Calculations on Mg₂CdZnO₄ (space group I4̄2m, No. 121) with ensemble Monte Carlo (on r2SCAN's valleys corrected by HSE06) (remark: still rising where the simulation ends) yield a peak drift velocity vp of electrons of 2.57 10⁷ cm/s.

Calculations on AgMgInSe₃ (space group C222₁, No. 20) (bands: hse06, direction: fastest, kelvin: 300, field: 100, length: 50, screening: 0.06) with ensemble Monte Carlo (on r2SCAN's valleys corrected by HSE06, with an input set by hand) (remark: with an input chosen by hand) yield a peak drift velocity vp of electrons of 1.74 10⁷ cm/s, a field E at which electron vd reaches 90% of v_max of 31 kV/cm, a mean electron velocity over the first 50 nm of travel (E = 100 kV/cm) of 2.80 10⁷ cm/s and an electron drift mobility in the field direction from Monte Carlo simulation of 620 cm2/V·s.

With Monte Carlo on r2SCAN's valleys, we obtain for LuAuO₂ (space group R3̄m, No. 166) (bands: r2scan, direction: fastest, kelvin: 300, field: 300, length: 50) a peak drift velocity vp of electrons of 1.09 10⁷ cm/s, a field E at which electron vd reaches 90% of v_max of 210 kV/cm, a field E_peak of maximum electron drift velocity of 320 kV/cm, a drop in electron drift velocity from its peak to its value at twice the peak field of 21 %, a drift velocity of electrons in an electric field of 300 kV/cm of 1.09 10⁷ cm/s and an average electron energy at 300 kV/cm of 0.118 eV.

Calculations on β-Ga₂O₃ (space group C2/m, No. 12) (bands: hse06, direction: fastest, kelvin: 300, field: 20, length: 50, mass: 0.4, deformation: 0.66) with ensemble Monte Carlo (on r2SCAN's valleys corrected by HSE06, with an input set by hand) (remark: with an input chosen by hand) yield a peak drift velocity vp of electrons of 2.15 10⁷ cm/s, a field E at which electron vd reaches 90% of v_max of 520 kV/cm, a field E_peak of maximum electron drift velocity of 680 kV/cm, a drop in electron drift velocity from its peak to its value at twice the peak field of 32 %, a drift velocity of electrons in an electric field of 20 kV/cm of 0.256 10⁷ cm/s and an average electron energy at 20 kV/cm of 0.041 eV.

Calculations on AgSc5S8 (space group F-43m) with ensemble Monte Carlo (on r2SCAN's valleys corrected by HSE06) yield a peak drift velocity vp of electrons of 0.883 10⁷ cm/s, a field E at which electron vd reaches 90% of v_max of 220 kV/cm, an electron drift mobility in the field direction from Monte Carlo simulation of 78 cm2/V·s, an average electron energy at 100 kV/cm of 0.058 eV, a mean electron velocity over the first 50 nm of travel (E = 100 kV/cm) of 0.52 10⁷ cm/s and a drift velocity of electrons in an electric field of 100 kV/cm of 0.54 10⁷ cm/s.

With ensemble Monte Carlo (on r2SCAN's valleys corrected by HSE06, with an input set by hand), we obtain for CuAu-ordered Ga₂SbAs (bands: hse06, direction: fastest, kelvin: 300, field: 100, length: 50, height: 0.6) (remark: with an input chosen by hand) a peak drift velocity vp of electrons of 2.27 10⁷ cm/s, a field E at which electron vd reaches 90% of v_max of 1.5 kV/cm, a field E_peak of maximum electron drift velocity of 2.3 kV/cm, a drop in electron drift velocity from its peak to its value at twice the peak field of 25 %, a mean electron velocity over the first 50 nm of travel (E = 100 kV/cm) of 6.19 10⁷ cm/s and an electron drift mobility in the field direction from Monte Carlo simulation of 20000 cm2/V·s.